Calculated properties

Crystal	Case	Method	Remark	Initial-state ΔBE(Zn 1s) vs. the Zn mean in the defect-free film [eV]	Defect-induced initial-state shift in the Zn 1s binding energy of the same atom [eV]
InGaZnO4 quenched into the amorphous state at 270 K ps⁻¹	Zn atom (bonded to 4 O; 3.95 Å from the defect) at an O vacancy holding two H (charge 0; as two H on metals; the missing O was bonded to 2 In and 2 Zn; nearest metals Zn at 1.8 Å, Zn at 2.0 Å, In at 2.2 Å, Ga at 3.4 Å and Ga at 3.5 Å)	r2SCAN meta-GGA	not checked against measurements; a learned potential made the glass; includes a lasting rearrangement of the glass; with the core hole its sign may differ	-0.19	0.09